Computed values

Formula, Space group, System, Functional, Remark, Theoretical electronic band gap [eV], lab value
Fe2 Np1, Fd-3m, -, PBEsol+SOC, doubtful, 0.0, -
Al1 In4 N3 Sb2, Imm2, -, DFT-HSE06, -, 0.0, -
Cd1 Hf1 Mg2, P4/mmm, on the lattice of TiCdMg2, DFT-HSE06, -, 0.0, -
Mo1 Nb3 Ru2, P4/mmm, -0.75% uniaxial strain along [001], DFT-r2SCAN, -, 0.0, -
Se5 Te1 Ti2 Zr1, P3m1, +3% biaxial strain in the (0001) plane, rev-vdW-DF2, -, 0.0, -
Ca5 Hg5 Li1 Sn1, Imm2, on the lattice of LiCa5Zn5Sn, HISS, -, 0.0, -
Ag6 Mn1 Pt2, Immm, spins alternating (001) planes, DFT-PBEsol, -, 0.0, -
Mn7 N2 Ni1, P4/mmm, -, DFT-HSE06, doubtful, 0.0, -
O6 Se1 Y2, I-42m, "-3% biaxial strain in the (110) plane, other dimensions held", DFT-HSE06, -, 5.6, -
In1 Li8, I4/mmm, on the lattice of Li8Ag, DFT (LDA), -, 0.0, -
C5H5FBrN, P21/m, at 1.5 GPa, HSE06+D3, -, 3.6, -
Al1 Cu1 F4, P-43m, -, B3LYP, -, 2.6, -
BaIrPtS6, P312, -, DFT-PBEsol, -, 0.0, -
ordered SnS0.5Se0.5Te, P2, -, B1WC, -, 1.3, -
P, Pm-3m, -, HSE03, -, 0.0, "P (black phosphorus, Cmce): band gap 0.3 eV (direct)"
epsilon-Cu3Sn, Pmmn, +1.5% shear strain between [010] and [100], DFT-r2SCAN, -, 0.0, "unstrained Cu3Sn (phase not stated): band gap 0 eV (a metal, no gap)"
α-Na2UO4, -, +4.5% shear strain between [010] and [100], DFT-PBEsol, -, 1.9, -
MnP-type MoAs, Pnma, -2% biaxial strain in the (001) plane, DFT-HSE06, -, 0.0, -
Lu2 Pd6 Sc3 Y1, Immm, +1% uniaxial strain along [001], DFT-r2SCAN, -, 0.0, -
La4 Li1 Pd3, Pmm2, -, DFT-HSE06, -, 0.0, -
ordered GeS0.5Se0.25Te0.25, P4/mmm, -, WC, -, 0.0, -
Au4 In2 La1, I4/mmm, -, HSE12s, -, 0.0, -
F1 H3 Si1, P21/c, +0.75% shear strain between [001] and [010], DD-r²SCANH, -, 10.5, -
Ta4RhSi, I422, -, DFT-HSE06, -, 0.0, -
Cd1 Mo1 Zr2, P4/mmm, -, TM, -, 0.0, -
Br2 Li5 N1, Immm, "+3% biaxial strain in the (001) plane, other dimensions held", DD-RSH-CAM, -, 4.3, -
Ge1 In1 P1, P3m1, -0.75% biaxial strain in the (0001) plane, DFT-r2SCAN, -, 0.4, -
Mn2 N1, Pnnm, +1% biaxial strain in the (001) plane, MS0, -, 0.0, -
Re1 S4 Se2 W2, Cm, at 2 GPa, BEEF-vdW, -, 0.0, -
Ge2Sb4SeTe7, Pm, +2.25% shear strain between [010] and [001], GW (G₀W₀@HSE06), doubtful, 0.5, -
Co1 Nb1 Ta1 Ti1, F-43m, -, DFT-PBEsol, -, 0.0, -
zinc-blende GaN, -, -, CAM-B3LYP, -, 6.1, "band gap 3.23 eV (cubic, 300 K)"